Simulation summary

potassium vanadium selenide KVSe$_{2}$ (space group P6$_{3}$/mmc, No. 194)
functional: SG4
computed E$_{gap}$: 0.45 eV

intermetallic Mo$_{3}$Mg (space group Pm$\bar{3}$n, No. 223)
functional: r²SCAN
computed E$_{gap}$: 0.00 eV

lead tin sulfide Pb$_{3}$SnS$_{4}$ (space group Pm$\bar{3}$m, No. 221)
functional: HSE06
computed E$_{gap}$: 0.00 eV

copper aluminum gallium selenide Cu$_{3}$Al$_{2}$GaSe$_{6}$ (space group C2, No. 5), on the lattice of Cu3Al2InSe6
functional: rVV10
remark: doubtful: the cells may differ in a second way, such as a distortion that only some of them made, so their differences needn't come from the stated change
computed E$_{gap}$: 0.59 eV